First-principles data

DFT-LDA gives the (112̄0) face of ZnSnCTe in #160 (5.6 Å film) (remark: doubtful: it includes the strain energy of another functional's geometry) a surface formation energy of -0.29 J/m2.

DFT (PBE) gives a Sn substitutional on Si (SnSi) in PdSi in #198 (1 in 16) a density of states within about 0.4 eV of the Fermi energy of 0.385 states/eV per atom.

PET-MAD-S 1.6 (machine-learned potential) predicts that the (001) face of Nb₅Te₄ in #87 (5.5 Å film) has a surface formation energy of 1.04 J/m2.

HSE06+D3(BJ)-ATM predicts that ordered Mg₀.₄Zn₀.₆Te in #160 has a calculated direct band gap of 2.425 eV.

r²SCAN+rVV10 predicts that a Ga substitutional on As (GaAs) in modderite (CoAs) (1 in 16) has a density of states within about 0.4 eV of the Fermi energy of 0.431 states/eV per atom, a net spin magnetic moment per cell of 3.838 μB and a maximum atom-resolved spin moment of 0.514 μB.

optB88-vdW predicts that WNbS₂Se₂ in #156 (remark: doubtful) has a density of states within about 0.4 eV of the Fermi energy of 0.392 states/eV per atom.

MACE-MPA-0 (machine-learned potential) predicts that CoNiCu2 in Pmmm has a polycrystalline shear modulus in the Voigt-Reuss-Hill approximation of 68.28 GPa, a Young's modulus (Voigt–Reuss–Hill average) of 178.9 GPa, a Poisson's ratio from the Hill-averaged bulk and shear moduli of 0.310, a longitudinal wave speed c_L in a polycrystal of 5.292 km s⁻¹, a shear sound speed (polycrystalline) of 2.778 km s⁻¹ and a Debye temperature (elastic) of 410.0 K.

DFT-LDA gives the (112̄0) face of Cu₂InScO₄ in #164 (8.1 Å film) (remark: doubtful: it includes the strain energy of another functional's geometry) a surface formation energy of 1.25 J/m2.